sinoite (Si2N2O), V_Si, charge -3, spin 1/2, about C1 symmetry / DFT-HSE06 / total nitrogen spin population 0.96 electrons / total oxygen spin population 0.01 electrons / total silicon spin population 0.03 electrons